First-principles data

Compound, Case, Method, Remark, Result
"vacancy-compensated Zn-doped Pca2₁ HfO2, Zn on 9.38% of cation sites and vacancies on 4.69% of O sites", "at zero stress, single quasirandom Hf29Zn3O61 supercell without domain walls, tensor axes: 1 long axis, 3 along P (P = 0 in fluorite)", r2SCAN, not checked against measurements, elastic constant C11 335 GPa; elastic constant C22 370 GPa; elastic constant C33 373 GPa; elastic constant C23 126 GPa; elastic constant C13 108 GPa; elastic constant C12 133 GPa
Sr-Si co-doped wurtzite AlN with 12.5% Sr and 12.5% Si on the cation sites, "fully relaxed, single Al36Sr6Si6N48 SQS, single domain", HSE06, not checked against measurements, elastic constant C11 307 GPa; elastic constant C12 129 GPa; elastic constant C13 101 GPa; elastic constant C33 320 GPa; elastic constant C44 92 GPa
Ca-Hf co-doped wurtzite AlN with 8.33% Ca and 8.33% Hf on the cation sites, "fully relaxed, single Al40Ca4Hf4N48 SQS, single domain", r²SCAN+rVV10, not checked against measurements, elastic constant C11 331 GPa; elastic constant C12 140 GPa; elastic constant C13 118 GPa; elastic constant C33 290 GPa; elastic constant C44 101 GPa
Mg-Nb co-doped wurtzite GaN with 4.17% Mg and 2.08% Nb on the cation sites, "fully relaxed, single Ga45Mg2NbN48 SQS, single domain", HSE06, not checked against measurements, elastic constant C11 351 GPa; elastic constant C12 132 GPa; elastic constant C13 98 GPa; elastic constant C33 375 GPa; elastic constant C44 96 GPa
Ca-Si co-doped wurtzite Al0.67Sc0.33N with 8.33% Ca and 8.33% Si on the cation sites, "fully relaxed, single Al24Sc16Si4Ca4N48 SQS, single domain", PBEsol, not checked against measurements, elastic constant C11 261 GPa; elastic constant C12 141 GPa; elastic constant C13 124 GPa; elastic constant C33 161 GPa; elastic constant C44 87 GPa
"o-ZrO2 (Pca2₁, polar) with 1.56% of O sites vacant and uncompensated", "Zr32O63 cell, single-domain (111) film at -2% equibiaxial strain, index 1 for the long axis and 3 for the direction of polarization with respect to fluorite", PBEsol, not checked against measurements, elastic constant C11 406 GPa; elastic constant C22 379 GPa; elastic constant C33 338 GPa; elastic constant C23 127 GPa; elastic constant C13 131 GPa; elastic constant C12 176 GPa
Mg-Si co-doped wurtzite AlN with 16.7% Mg and 16.7% Si on the cation sites, "(0001) growth plane, -1% biaxial strain, one quasi-random Al32Mg8Si8N48 simulation cell, free of domain walls", r2SCAN, not checked against measurements, elastic constant C11 392 GPa; elastic constant C12 145 GPa; elastic constant C13 104 GPa; elastic constant C33 373 GPa; elastic constant C44 110 GPa
wurtzite GaN alloyed with Er at 8.33% of the cation sites, "fully relaxed, single Ga44Er4N48 SQS, single domain", LDA, not checked against measurements, elastic constant C11 327 GPa; elastic constant C12 139 GPa; elastic constant C13 113 GPa; elastic constant C33 339 GPa; elastic constant C44 86 GPa
"polar orthorhombic (Pca21) HfO2 with Y on 12.5% of the cation sites and compensating vacancies on 3.12% of the O sites, with the dopants filling adjacent cation planes in turn, normal to the polar phase's a axis", "stress-free, Hf28Y4O62 cell, single domain, axis 1 the long one and 3 along the polarization as counted from fluorite", r2SCAN, not checked against measurements, elastic constant C11 362 GPa; elastic constant C22 392 GPa; elastic constant C33 388 GPa; elastic constant C23 130 GPa; elastic constant C13 114 GPa; elastic constant C12 145 GPa
polar Pca2₁ HfO2 with cation-site Sc and anion-site F fractions of 12.5% and 6.25% respectively, "at zero stress, single quasirandom Hf28Sc4O60F4 supercell without domain walls, tensor axes: 1 long axis, 3 along P (P = 0 in fluorite)", PBEsol, not checked against measurements, elastic constant C11 373 GPa; elastic constant C22 377 GPa; elastic constant C33 378 GPa; elastic constant C23 126 GPa; elastic constant C13 109 GPa; elastic constant C12 143 GPa
wurtzite Al0.75Sc0.25N with hafnium substituted on 6.25% of cation sites and a compensating cation-vacancy concentration of 2.08% of cation sites, "(0001) growth plane, -1% biaxial strain, one quasi-random Al32Sc12Hf3N48 simulation cell, free of domain walls", r2SCAN, not checked against measurements, elastic constant C11 314 GPa; elastic constant C12 159 GPa; elastic constant C13 127 GPa; elastic constant C33 232 GPa; elastic constant C44 100 GPa
"Mg,O-codoped wurtzite AlN with 4.17% of the cation sites occupied by Mg and 4.17% of the anion sites by O", "fully relaxed, single Al46Mg2N46O2 SQS, single domain", PBEsol, not checked against measurements, elastic constant C11 365 GPa; elastic constant C12 134 GPa; elastic constant C13 107 GPa; elastic constant C33 335 GPa; elastic constant C44 107 GPa
"vacancy-compensated Gd-doped Pca2₁ Hf0.5Zr0.5O2, Gd on 6.25% of cation sites and vacancies on 1.56% of O sites", "at zero stress, single quasirandom Hf15Zr15Gd2O63 supercell without domain walls, tensor axes: 1 long axis, 3 along P (P = 0 in fluorite)", r2SCAN, not checked against measurements, elastic constant C11 350 GPa; elastic constant C22 379 GPa; elastic constant C33 377 GPa; elastic constant C23 125 GPa; elastic constant C13 107 GPa; elastic constant C12 138 GPa
wurtzite GaN alloyed with In at 16.7% of the cation sites, "fully relaxed, single Ga40In8N48 SQS, single domain", HSE06, not checked against measurements, elastic constant C11 336 GPa; elastic constant C12 129 GPa; elastic constant C13 98 GPa; elastic constant C33 363 GPa; elastic constant C44 90 GPa
polar Pca2₁ ZrO2 with cation-site Al and anion-site F fractions of 12.5% and 6.25% respectively, "at zero stress, single quasirandom Zr28Al4O60F4 supercell without domain walls, tensor axes: 1 long axis, 3 along P (P = 0 in fluorite)", r²SCAN+rVV10, not checked against measurements; the polar phase is strongly distorted; a more distorted form of the stress-free polar phase is lower, elastic constant C11 253 GPa; elastic constant C22 372 GPa; elastic constant C33 359 GPa; elastic constant C23 138 GPa; elastic constant C13 71 GPa; elastic constant C12 115 GPa
Mg-Hf co-doped wurtzite AlN with 25% Mg and 25% Hf on the cation sites, "fully relaxed, single Al24Mg12Hf12N48 SQS, single domain", HSE06, not checked against measurements, elastic constant C11 275 GPa; elastic constant C12 137 GPa; elastic constant C13 127 GPa; elastic constant C33 153 GPa; elastic constant C44 100 GPa
"defective WZ Ga0.75Sc0.25N ([V_cation] = 2.08% of cation sites, [V_N] = 2.08% of N sites, mutually compensating)", "fully relaxed, single Ga35Sc12N47 SQS, single domain", LDA, not checked against measurements, elastic constant C11 272 GPa; elastic constant C12 132 GPa; elastic constant C13 108 GPa; elastic constant C33 253 GPa; elastic constant C44 70 GPa
"vacancy-compensated Al-doped Pca2₁ HfO2, Al on 12.5% of cation sites and vacancies on 3.12% of O sites", "(001) layer strained biaxially by +2%, random alloy modelled by a single Hf28Al4O62 SQS, no domain walls, long axis as 1 and polarization direction as 3, fluorite taken as the nonpolar reference", PBEsol, not checked against measurements; a more distorted form of the stress-free polar phase is lower, elastic constant C11 166 GPa; elastic constant C22 333 GPa; elastic constant C33 294 GPa; elastic constant C23 107 GPa; elastic constant C13 37 GPa; elastic constant C12 67 GPa
wurtzite GaN alloyed with In at 4.17% of the cation sites, "fully relaxed, single Ga46In2N48 SQS, single domain", r2SCAN, not checked against measurements, elastic constant C11 353 GPa; elastic constant C12 131 GPa; elastic constant C13 95 GPa; elastic constant C33 389 GPa; elastic constant C44 95 GPa
wurtzite AlN alloyed with Yb at 33.3% of the cation sites, "fully relaxed, single Al32Yb16N48 SQS, single domain", PBEsol, not checked against measurements, elastic constant C11 262 GPa; elastic constant C12 135 GPa; elastic constant C13 125 GPa; elastic constant C33 208 GPa; elastic constant C44 81 GPa
Ca-Hf co-doped wurtzite GaN with 8.33% Ca and 8.33% Hf on the cation sites, "(0001) growth plane, -2% biaxial strain, one quasi-random Ga40Ca4Hf4N48 simulation cell, free of domain walls", LDA, not checked against measurements, elastic constant C11 323 GPa; elastic constant C12 159 GPa; elastic constant C13 123 GPa; elastic constant C33 341 GPa; elastic constant C44 71 GPa
"polar orthorhombic (Pca21) ZrO2 with Sc on 6.25% of the cation sites, compensating vacancies on 1.56% of the O sites and uncompensated vacancies on 1.56% of the O sites", "stress-free, one quasi-random Zr30Sc2O62 cell, single domain, axis 1 the long one and 3 along the polarization as counted from fluorite", r2SCAN, not checked against measurements, elastic constant C11 341 GPa; elastic constant C22 371 GPa; elastic constant C33 371 GPa; elastic constant C23 125 GPa; elastic constant C13 105 GPa; elastic constant C12 135 GPa
wurtzite AlN alloyed with Sc at 25% of the cation sites, "(0001) growth plane, +3% biaxial strain, one quasi-random Al36Sc12N48 simulation cell, free of domain walls", PBEsol, not checked against measurements, elastic constant C11 285 GPa; elastic constant C12 126 GPa; elastic constant C13 126 GPa; elastic constant C33 146 GPa; elastic constant C44 119 GPa
Zn-Zr co-doped wurtzite AlN with 8.33% Zn and 8.33% Zr on the cation sites, "(0001) growth plane, +2% biaxial strain, one quasi-random Al40Zn4Zr4N48 simulation cell, free of domain walls", r²SCAN+rVV10, not checked against measurements, elastic constant C11 329 GPa; elastic constant C12 120 GPa; elastic constant C13 113 GPa; elastic constant C33 269 GPa; elastic constant C44 113 GPa
polar Pca2₁ ZrO2 with cation-site Al and anion-site F fractions of 6.25% and 3.12% respectively, "at zero stress, single quasirandom Zr30Al2O62F2 supercell without domain walls, tensor axes: 1 long axis, 3 along P (P = 0 in fluorite)", r²SCAN+rVV10, not checked against measurements, elastic constant C11 324 GPa; elastic constant C22 375 GPa; elastic constant C33 378 GPa; elastic constant C23 128 GPa; elastic constant C13 95 GPa; elastic constant C12 125 GPa
Li-Ti co-doped wurtzite GaN with 2.08% Li and 4.17% Ti on the cation sites, "fully relaxed, single Ga45Ti2LiN48 SQS, single domain", PBEsol, not checked against measurements, elastic constant C11 327 GPa; elastic constant C12 127 GPa; elastic constant C13 96 GPa; elastic constant C33 354 GPa; elastic constant C44 86 GPa
wurtzite GaN with Lu on 33.3% of the cation sites, "(0001) film at -2% biaxial strain, one quasi-random Ga32Lu16N48 cell, single domain", r2SCAN, not checked against measurements, elastic constant C11 273 GPa; elastic constant C12 143 GPa; elastic constant C13 124 GPa; elastic constant C33 262 GPa; elastic constant C44 59 GPa
"Si,C-codoped wurtzite Al0.67Sc0.33N with 8.33% of the cation sites occupied by Si and 8.33% of the anion sites by C", "fully relaxed, single Al28Sc16Si4C4N44 SQS, single domain", r²SCAN+rVV10, not checked against measurements, elastic constant C11 316 GPa; elastic constant C12 157 GPa; elastic constant C13 132 GPa; elastic constant C33 212 GPa; elastic constant C44 108 GPa
Zn-Ta co-doped wurtzite GaN with 4.17% Zn and 2.08% Ta on the cation sites, "fully relaxed, single Ga45Zn2TaN48 SQS, single domain", r²SCAN+rVV10, not checked against measurements, elastic constant C11 352 GPa; elastic constant C12 136 GPa; elastic constant C13 101 GPa; elastic constant C33 385 GPa; elastic constant C44 93 GPa
Hf0.5Zr0.5O2 (Pca2₁), "(111) layer strained biaxially by -1%, random alloy modelled by a single Hf16Zr16O64 SQS, no domain walls, long axis as 1 and polarization direction as 3, fluorite taken as the nonpolar reference", PBEsol, not checked against measurements, elastic constant C11 406 GPa; elastic constant C22 396 GPa; elastic constant C33 379 GPa; elastic constant C23 134 GPa; elastic constant C13 128 GPa; elastic constant C12 166 GPa
"vacancy-compensated Y-doped Pca2₁ HfO2, Y on 6.25% of cation sites and vacancies on 1.56% of O sites", "(111) layer strained biaxially by -3%, random alloy modelled by a single Hf30Y2O63 SQS, no domain walls, long axis as 1 and polarization direction as 3, fluorite taken as the nonpolar reference", r²SCAN+rVV10, not checked against measurements, elastic constant C11 445 GPa; elastic constant C22 419 GPa; elastic constant C33 404 GPa; elastic constant C23 146 GPa; elastic constant C13 157 GPa; elastic constant C12 195 GPa
wurtzite AlN alloyed with Fe at 4.17% of the cation sites, "fully relaxed, single Al46Fe2N48 SQS, single domain", PBEsol, not checked against measurements, elastic constant C11 370 GPa; elastic constant C12 137 GPa; elastic constant C13 110 GPa; elastic constant C33 348 GPa; elastic constant C44 107 GPa